Simulation summary

We ran r²SCAN+rVV10 on the etch step *NH2 + *NH → *N + NH3(g) (NH3 forming from NH2 and a neighbouring NH; once the site has reacted with 3 HCl) on clean β-Mo2N(001) surface (1.44 nm² cell) (remark: r2SCAN+rVV10's magnetism here may be an artefact; the surface is metastable, as it has a lower form) and found that its net Bader charge on the reacting H atom at the saddle point is 0.49 e.

We ran r²SCAN+rVV10 on the reaction O-H* + VOCl3 → O-VOCl2* + HCl (first ligand exchange) on hydroxylated monoclinic HfO2(-111) with 2.3 terminal and 2.3 bridging OH/nm² (1.31 nm² cell) (remark: the saddle covers only part of the step; the saddle may be that of another motion) and found that its q_Bader of the reacting H atom at the TS is 0.60 e, its q_Bader of the reacting V atom at the TS is 2.10 e and its q_Bader of the reacting Cl atom at the TS is -0.52 e.

When the reaction Ga-N-H* + BCl3 → Ga-N-BCl2* + HCl (next cycle's ligand exchange; following N-H* + GaMe3 → N-GaMe2* + CH4 and then N-GaMe2* + NH3 → N-GaMe(NH2)* + CH4 and then N-GaMe(NH2)* + NH3 → N-Ga(NH2)2* + CH4; the grafted Ga is bonded to one N and one NH2 of the surface) on β-Si3N4(0001) with 6.0 NH2 and 6.0 NH per nm² (1.50 nm² cell) is calculated with r²SCAN+rVV10 (remark: charges from the smooth valence density), the QTAIM charge on the reacting H atom at the transition state is 0.55 e, the QTAIM charge on the reacting B atom at the transition state is 2.11 e and the QTAIM charge on the reacting Cl atom at the transition state is -0.74 e.

When the etch step (*Si)3CH + CH3(g) → (*Si)3C• + CH4(g) (CH3• taking H) on H/4H-SiC(000-1) at a coverage of one H on every surface C site (0.98 nm² cell) is calculated with r²SCAN+rVV10 (remark: on the hexagonally stacked one of this polytype's two terraces; charges from the smooth valence density), the q_Bader(reacting H) at the TS is 0.15 e.

We ran r²SCAN+rVV10 on the etch step *OH + *OH → *O + H2O(g) (H2O forming from OH and a neighbouring OH; once the site has reacted with 2 HBr) on adsorbate-free RuO2(110) (1.18 nm² cell) (remark: r2SCAN+rVV10's magnetism here may be an artefact) and found that its net Bader charge on the reacting H atom at the saddle point is 0.62 e.

When the reaction O-H* + O-La(OH)2* → (O)2La(OH)* + H2O (condensation; following O-H* + LaCp3 → O-La(C5H5)2* + CpH and then O-La(C5H5)2* + H2O → O-La(C5H5)(OH)* + CpH and then O-La(C5H5)(OH)* + H2O → O-La(OH)2* + CpH; the grafted La is bonded to one O and two OH of the surface) on hydroxylated h-La2O3(0001) with 10.0 OH/nm² (1.20 nm² cell) is calculated with r²SCAN+rVV10, the q_Bader of the reacting H atom at the TS is 0.61 e.

We ran r²SCAN+rVV10 on the reaction O-H* + SiHMe(OEt)2 → O-SiHMe(OEt)* + EtOH (first ligand exchange) on α-cristobalite SiO2(101) with 4.9 single silanols per nm² (1.63 nm² cell) (remark: charges from the smooth valence density) and found that its QTAIM charge on the reacting H atom at the transition state is 0.66 e and its QTAIM charge on the reacting Si atom at the transition state is 2.98 e.